Calculated properties

r2SCAN+rVV10 gives monoclinic BiHg4Sr4K8Sb3As4 (Pm) a K_0 of 28 GPa.
r2SCAN+rVV10 predicts that AsTe2 (P-3m1) has a K_0 of 33 GPa.
r2SCAN+rVV10 gives CIPS (CIPS) (Cc) a K_0 of 34 GPa.
r²SCAN predicts that Ta5CN4 (Amm2) has a K_0 of 347 GPa.
r²SCAN predicts that tetragonal InHg2NaTe4 (I-4) has a K_0 of 31 GPa.
r2SCAN+rVV10 gives hexagonal GaNi3Te2 (P6_3/mmc) a K_0 of 57 GPa.
r²SCAN predicts that monoclinic Al4Ga3TlI16 (P2) has a K_0 of 6 GPa.
r²SCAN predicts that trigonal CoRe3O (P-3m1) has a K_0 of 119 GPa.
GGA-PBEsol predicts that trigonal Hf2NH2 (P-3m1) has a K_0 of 206 GPa.
r2SCAN+rVV10 gives monoclinic Sb2AsSe (Cm) a K_0 of 42 GPa.
r2SCAN+rVV10 gives monoclinic In2Cs2TeS3 (C2/c) a K_0 of 26 GPa.
r²SCAN gives cubic InAuNb6 (Pm-3) a K_0 of 178 GPa.
r2SCAN+rVV10 gives Cu2MgSiTe4 (I-42m) a K_0 of 55 GPa.
r2SCAN+U predicts that tetragonal Os2FeSrBa4O12 (P4) has a K_0 of 116 GPa.
r2SCAN+rVV10 gives trigonal K3LuAs2O8 (P-3m1) a K_0 of 56 GPa.
r²SCAN gives rhombohedral Al8Be2SiO16 (R3m) a K_0 of 211 GPa.
r²SCAN predicts that cubic Ta4Ba3KO12 (Im-3m) has a K_0 of 199 GPa.
r²SCAN predicts that Co4Cr2O9 (P-3c1) has a K_0 of 261 GPa.
r2SCAN+U predicts that monoclinic CuTlO (C2/c) has a K_0 of 22 GPa.
r2SCAN+U gives orthorhombic FeNiF4 (Cmmm) a K_0 of 119 GPa.
r2SCAN+rVV10 predicts that HgCdAsI (Pna21) has a K_0 of 18 GPa.
r²SCAN gives orthorhombic CuHfSi (Pnma) a K_0 of 165 GPa.
r2SCAN+rVV10 gives Mg3CdSe4 (P-43m) a K_0 of 51 GPa.
r2SCAN+rVV10 gives tetragonal AgCuLi4Sb2 (P-4m2) a K_0 of 56 GPa.
r²SCAN gives orthorhombic Be2GeN2 (Cmc2_1) a K_0 of 139 GPa.
GGA-PBEsol predicts that orthorhombic Au3Ti (Pmmn) has a K_0 of 178 GPa.
r²SCAN predicts that BaSrAu3 (Cmcm) has a K_0 of 47 GPa.
r²SCAN predicts that cubic Fe4ZrY (F-43m) has a K_0 of 118 GPa.
r²SCAN gives triclinic SnTiF6 (P1) a K_0 of 18 GPa.
r²SCAN predicts that Ta6Nb4O7 (I4/mmm) has a K_0 of 252 GPa.
GGA-PBEsol gives cubic Cu3SiH (Pm-3m) a K_0 of 155 GPa.
r2SCAN+rVV10 predicts that rhombohedral Sn2TeBr2 (R-3m) has a K_0 of 23 GPa.